[LDA] rhombohedral In2GeS (R3m, #160): density of states N(E) averaged over approximately EF ± 0.2 eV = 0.212 states/eV per atom, mean Fermi velocity ⟨vF⟩ = 3.935 10⁵ m/s
[LDA (VWN)] cubic AgCuCoSn (F-43m, #216): magnetic moment per atom = 0.00 μB/atom